PBEsol predicts that a (11-20) surface slab of MgCu2Se2 (thickness t ≈ 8 Å (ordered-cell indices), Te substitution at the outermost Se sites) has an average nearest-neighbor distance ⟨dNN⟩ of 2.463 Å, a thickness between the outermost atoms of 6.759 Å and a distance from a substituted site to the nearest host atom in the film of 2.530 Å.
r2SCAN predicts that the (101) surface of Ca2LaAu2 (space group P4/mbm) (7.6 Å film) has an average nearest-neighbor distance ⟨dNN⟩ of 2.930 Å, a slab thickness d between the centres of the outermost atoms of 6.859 Å and a shortest interatomic distance of 2.813 Å.
r2SCAN gives the (010) surface of TaCo (space group Cmcm) (8.3 Å film) an average nearest-neighbor distance ⟨dNN⟩ of 2.454 Å, a slab thickness d between the centres of the outermost atoms of 7.192 Å and a shortest interatomic distance of 2.334 Å.
r2SCAN predicts that the (1 0 0) facet of Pd5In2Ge (space group #55) (slab thickness = 14.0 Å) has an average nearest-neighbor distance ⟨dNN⟩ of 2.579 Å, a slab thickness d between the centres of the outermost atoms of 12.74 Å and a shortest interatomic distance of 2.416 Å.
r2SCAN predicts that the (0 0 1) facet of TiMoSi (space group #62) (slab thickness = 12.0 Å) has an average nearest-neighbor distance ⟨dNN⟩ of 2.514 Å, a slab thickness d between the centres of the outermost atoms of 10.37 Å and a shortest interatomic distance of 2.459 Å.
PBEsol predicts that the (001) surface of CrGe2 (space group Pnma) (12.3 Å film) has an average nearest-neighbor distance ⟨dNN⟩ of 2.482 Å, a slab thickness d between the centres of the outermost atoms of 10.70 Å and a shortest interatomic distance of 2.441 Å.
HSE06 gives the (1 0 0) facet of Ga4GeSb2Te (space group #121) (slab thickness = 9.0 Å) an average nearest-neighbor distance ⟨dNN⟩ of 2.510 Å, a slab thickness d between the centres of the outermost atoms of 7.043 Å and a shortest interatomic distance of 2.401 Å.
PBEsol predicts that the (0 1 0) facet of NaSnF2Br (space group #11) (slab thickness = 4.0 Å) has an average nearest-neighbor distance ⟨dNN⟩ of 2.250 Å, a slab thickness d between the centres of the outermost atoms of 2.486 Å and a shortest interatomic distance of 2.072 Å.